DFT results

La2W2O9 [I213], (111) surface
functional: r2SCAN meta-GGA
surface energy: 0.85 J/m2

Li2PdSn [F-43m], (210) surface
functional: r2SCAN meta-GGA
surface energy: 0.99 J/m2

IrAlSi(211) slab [Cmce, No. 64]
functional: r2SCAN meta-GGA
surface energy: 1.82 J/m2

CdZnIn4Sn2As8 [C2], (210) surface
functional: r²SCAN+rVV10
surface energy: 0.73 J/m2

Sr7LaPt2(0001) slab [R-3m, No. 166]
functional: r2SCAN meta-GGA
surface energy: 0.30 J/m2

SmAc3Be4O10(10-1) slab [P1, No. 1]
functional: r2SCAN meta-GGA
surface energy: 1.29 J/m2

AgCu3O2(0001) slab [R-3m, No. 166]
functional: r²SCAN+U
surface energy: 0.46 J/m2

KSr3Ti2Ta2O12(001) slab [P4/mmm, No. 123]
functional: r2SCAN meta-GGA
surface energy: 1.18 J/m2

GaGe2Si2As(001) slab [P212121, No. 19]
functional: r2SCAN meta-GGA
surface energy: 0.98 J/m2

Cs3TaSb8(22-1) slab [C2, No. 5]
functional: r²SCAN+rVV10
surface energy: 0.25 J/m2

MoAs2Te2 [P3m1], (0001) surface
functional: r²SCAN+rVV10
surface energy: 0.15 J/m2

AgGaGeSe4 [I-4], (101) surface
functional: r²SCAN+rVV10
surface energy: 0.54 J/m2